{"compound": "Cu15Se8", "space_group": "Pmn21, No. 31", "system": "element: Cu, temperature: 600, vacancies: 0", "method": "PET-MAD corrected by r2SCAN, by classical dynamics", "remark": "from a line fitted to a curved Arrhenius plot", "Ea for Cu diffusion (perfect lattice, DFT-corrected MLIP-MD) [eV]": 0.23}
{"compound": "NaCu5S3", "space_group": "C2/c, No. 15", "method": "PET-MAD corrected by r2SCAN, by classical dynamics", "Ea for Cu diffusion (perfect lattice, DFT-corrected MLIP-MD) [eV]": 0.19, "log₁₀ of the 600 K Cu self-diffusivity D* (defect-free lattice, may be an upper limit) [log₁₀ of cm²/s]": -5.26}